The reaction O-AlMe(OiPr)* → O-AlHMe* + Me2C=O (β-hydride elimination; following O-H* + AlMe2(OiPr) → O-AlMe(OiPr)* + CH4; the grafted Al is bonded to one O and one OH of the surface) on hydroxylated α-Al2O3(0001) with 15.3 bridging OH/nm² (in-plane supercell area 1.37 nm²) was studied in r²SCAN+rVV10, where its ZPE correction to the barrier equals -0.18 eV and its ZPE contribution to the reaction energy, taken to the separated products equals -0.14 eV.

The ruthenium vacancy at the edge dislocation of the basal ⟨a⟩ slip system in Ru (elemental ruthenium) (#194) (dislocation with 1/3⟨11-20⟩ Burgers vector on the (0001) slip plane, line parallel to ⟨1-100⟩, supercell length 9.3 Å per defect along the line) was studied in RPBE on PBEsol geometries (remark: the same calculation in r2SCAN missed its lab check in other metals), where its binding energy to the dislocation (positive = attractive) equals 1.88 eV.

Within r²SCAN, an O atom (bonded to 1 Ga and 2 Zn; to 1 Ga and 3 Zn without the defect; 1.74 Å from the defect) at an O vacancy holding two H (charge +2; as one H on metal and a hydroxyl; the missing O was bonded to 2 Ga and 2 Zn; nearest metals Ga at 1.8 Å, Zn at 2.2 Å, Ga at 2.3 Å, Zn at 2.5 Å and Ga at 3.2 Å) in amorphous Ga-Zn oxide (Ga:Zn = 5:1) (remark: not checked against measurements; a learned potential made the glass; without the cell's charged background, about 0.2 eV higher per unit of positive charge; with the core hole its sign may differ) is found to have an initial-state contribution to the O 1s binding energy shift from the average over O atoms in the defect-free film of -0.33 eV and an initial-state ΔBE(O 1s) vs. the same atom without the defect of 0.12 eV.

Within r²SCAN with HSE06 band edges, Sn_Cu in Cu2O (red copper oxide) (#224) (remark: such peaks were too low in GaN) is found to have a peak emission energy E_em for hole capture at charge 0 (if radiative) of 1.40 eV.

Within r²SCAN, an O atom (of a hydroxyl; neighbours Ga at 1.86 Å (which has 4 O), Ga at 1.91 Å (4 O); H at 1.046 Å; 1.05 Å from the defect) at an O vacancy holding two H (charge +2; as one H on metal and a hydroxyl; the missing O was bonded to 1 In, 1 Ga and 1 Zn; nearest metals Zn at 1.9 Å, Ga at 2.0 Å, In at 2.5 Å, Ga at 2.7 Å and Ga at 3.1 Å) in InGaZnO4 (amorphous) (remark: such values missed their lab check; a learned potential made the glass) is found to have a ¹⁷O quadrupole coupling C_Q (eQV_zz/h) of 5.54 MHz and an electric field gradient asymmetry parameter of 0.49.

an isolated neutral Ba–Bi atom pair (most stable electronic state found within the spin-unrestricted approach) was studied in scalar-relativistic r²SCAN, where its ⟨S**2⟩ at r = 0.4 Å equals 0.75, its ⟨S**2⟩ at r = 0.45 Å equals 0.75, its ⟨S**2⟩ at r = 0.5 Å equals 0.75, its ⟨S**2⟩ at r = 0.6 Å equals 0.75, its ⟨S**2⟩ at r = 0.7 Å equals 1.77 and its ⟨S**2⟩ at r = 0.8 Å equals 0.83.

Within r²SCAN+rVV10, wz-AlN with a cation-site La concentration of 16.7% ((0001)-oriented film at +2% biaxial strain, single Al40La8N48 special quasirandom structure, monodomain) (remark: not checked against measurements) is found to have an e33 piezoelectric coefficient of 1.50 C/m2, an e31 piezoelectric coefficient of -0.48 C/m2, an e15 piezoelectric coefficient of -0.43 C/m2 and an effective piezoelectric stress coefficient e31,f of a clamped film of -1.01 C/m2.

Within rev-vdW-DF2, the fragmentation of adsorbed CH2CH into CH2 and CH adspecies on Si-terminated t-MoSi2(112) (remark: this method missed its lab check; the surface itself rearranges) is found to have an intrinsic activation energy of the surface step, from the adsorbed reactant of 0.65 eV.

Within HSE, the Sn_Ge–H_i center in diamond-cubic germanium (#227) (spin-polarized, total moment 1 μB at charge state 0 and 0 μB at charge state -1) (remark: one charge is never the lowest (negative U); such values missed their lab check) is found to have a PL band width W(0 K) for electron capture by the 0 state of 0.09 eV and a PL FWHM (0 K, hole capture, initial charge -1) of 0.07 eV.

an isolated pair of neutral C and Ag atoms (lowest electronic state found, head-on collision, by centre-of-mass energy) was studied in scalar-relativistic PBE0 (remark: not checked against measurements), where its r_min(E = 1000 eV) equals 0.4127 Å and its r_min(E = 3000 eV) equals 0.2655 Å.

P_i in HfO2 (hafnium(IV) oxide) (#29) (optimal growth conditions for doping, P at 0 eV on a chemical-potential scale where the pure element is 0) was studied in r²SCAN with HSE06 band edges (remark: a lower state may be missing; not checked against measurements), where its formation energy E_f of the defect with charge -3 for a Fermi level at the top of the valence band equals 18.64 eV and its formation energy with the Fermi level at midgap equals 4.97 eV.

An O atom (bonded to 2 In and 1 Ga; 3.19 Å from the defect) (the higher in coupling of 2 such) at an O vacancy (charge 0; the missing O was bonded to 3 In and 1 Ga; nearest metals In at 1.9 Å, In at 2.2 Å, In at 2.5 Å, Ga at 3.1 Å and Ga at 3.5 Å) in a-InGaO (In:Ga = 3:1) was studied in LAK on r²SCAN geometries (remark: such values missed their lab check; a learned potential made the glass; it may ionize in a larger cell; includes a lasting rearrangement of the glass), where its ¹⁷O quadrupole coupling C_Q (eQV_zz/h) equals 4.60 MHz.

Within B2GP-PLYP-D3(BJ)//ωB97X-D3(BJ), the gas-phase dissociation TaEtCl4 → TaCl4 + C2H5 (remark: not checked against measurements) is found to have a ΔE_diss(0 K) of 2.32 eV.

polar orthorhombic (Pca21) ZrO2 with In on 3.12% of the cation sites and Nb on 3.12% of the cation sites (unstressed, one Zr30InNbO64 SQS, uniform polarization inversion, SA-type oxygen displacement across the cation planes, Pbcm structure on the path) was studied in r²SCAN (remark: the same calculation in r2SCAN+rVV10 missed its lab check; real films switch at far lower fields), where its E_c,int from the path's maximum slope, forward direction equals 14.5 MV/cm and its backward-switching intrinsic E_c, from the steepest gradient of the energy–polarization path equals 14.5 MV/cm.

V_Se in free-standing monolayer GeSe (puckered) was studied in rev-vdW-DF2 (remark: an unsure charge correction; such values missed their lab check), where its ε(-/2-) − E_v equals 1.13 eV, its E_c − ε(-/2-) equals 0.05 eV and its ε(-1/-2) − E_vac equals -3.58 eV.

Within PBE0-D3(BJ), the gas-phase reaction Os(CO)5 → Os(CO)4 + CO (remark: this method missed its lab check) is found to have a bond-breaking enthalpy at 298 K of 194.2 kJ/mol and a ΔS(298 K, 1 bar) for the reaction of 158 J/(mol K).

the elementary step RhF6* + AlI3* → RhF5* + AlFI3* on Al/Rh-terminated RhAl(110) was studied in RPBE//rev-vdW-DF2 (remark: no saddle, as the path falls straight to the products; further bonds break past the saddle; the top lies below the separated reactants or products), where its forward barrier on the proposed reaction coordinate, measured from the reactants adsorbed apart from each other equals -1.48 eV.

Within r²SCAN+rVV10 on rescaled r²SCAN geometries, diffusion of interstitial oxygen in Ti2AlC (#194) (remark: not checked against measurements; reaching this path from the most stable site may cost more) is found to have an activation energy for migration in the (001) plane neglecting zero-point energy of 1.45 eV and a diffusion barrier in the (001) plane with r2SCAN zero-point correction of 1.44 eV.

A Cr atom (bonded to 2 O and 2 Cl) of gaseous dichlorodioxochromium (CrO2Cl2) (single molecule in vacuum) was studied in RPBE ΔSCF on r²SCAN+rVV10 geometries (remark: its calibration, in a metal, may not carry over; functionals disagree widely; less sure for a transition metal in a compound), where its Cr 2p3/2 binding energy (referenced to the vacuum level, calibrated to one measured line) equals 586.27 eV.

AlMe2Cl adsorbed on β-Si3N4(0001) with 6.0 Si-H and 6.0 NH per nm² (coverage 0.67 per nm², intact) was studied in HSE06-D3//r²SCAN+rVV10 (remark: not checked against measurements; counts from the monomer, though the vapour can be largely dimers), where its binding energy to the surface (negative if bound) equals -1.28 eV.

The F_N–V_Ga center in wurtzite gallium mononitride (#186) (charge +1, spin 1, about Cs symmetry, nucleus: Ga with 4 N at 1.93 to 1.95 Å, 1.93 Å from the atom with the most spin, mean of 2 alike) was studied in HSE (remark: the ground state is unsure; the isotropic part lacks core polarization), where its ⁶⁹Ga principal hyperfine coupling constant (smallest in magnitude) equals -50.0 MHz, its intermediate-magnitude principal value of the ⁶⁹Ga hyperfine tensor equals -50.9 MHz and its ⁶⁹Ga A-tensor eigenvalue of largest magnitude equals -51.4 MHz.

Within transition-state theory on HSE06-D3(BJ)//r²SCAN+rVV10, the reaction Si-H* + Hf(MeCp)2Me2 → Si-Hf(MeCp)2Me* + CH4 (Hf(MeCp)2Me2 = dimethylbis(methylcyclopentadienyl)hafnium) on Si(100) (2×1) reconstructed surface with every dimer atom capped by one H (10 Pa gas pressure, 1.18 nm² cell) (remark: not checked against measurements) is found to have an Arrhenius desorption energy E_des of the gaseous product, T = 250 °C of 0.11 eV and a base-10 logarithm of the product desorption rate constant in s⁻¹ at 250 °C of 11.3.

Within ωB97M-V//PBE0-D3(BJ), the gas-phase reaction [InH2(NEtMe)]2 → 2 InH2(NEtMe) (remark: not checked against measurements) is found to have an enthalpy change of dissociation at 298 K of 202.8 kJ/mol, a ΔG (298 K, 1 bar) of 143 kJ/mol, a ΔG (500 K, 1 bar) of 101 kJ/mol and a ΔG (700 K, 1 bar) of 59 kJ/mol.

solid Co(tBu-amd)2 (molecular crystal, space group Aea2, 2 formula units per primitive cell) was studied in r²SCAN-D4//rev-vdW-DF2 (remark: the same calculation in rev-vdW-DF2 missed its lab check on differences between like compounds), where its static-lattice sublimation energy equals 114.0 kJ/mol, its latent heat of sublimation at 298 K equals 108.2 kJ/mol and its static sublimation energy (D4 dispersion term only) equals 84.6 kJ/mol.